Simulation summary

Compound & Theory & Equilibrium interface separation deq [Å] \\
\hline
Ir(001) on Al2O3(11−20) (corundum structure) & r2SCAN+rVV10 & 1.93 \\